Compound; Case; Functional; Remark; Isotropic HFCC (17O) of the atom with the largest spin population, charge state +4 [MHz]
In vacancy decorated with 2 H atoms near the amorphous HfO2/amorphous In2O3 interface; within non-crystalline In2O3, 3.0 Å from interface no. 1; DFT-HSE06; "one site in one model; a broken-symmetry spin state; this method missed its lab check"; -78.2